Simulation summary

We ran DFT (r2SCAN) on monoclinic Nb8BC3 [C2/m] and found that its mean distance from C to its 6 nearest neighbours is 2.201 Å and its mean distance from B to its 6 nearest neighbours is 2.244 Å.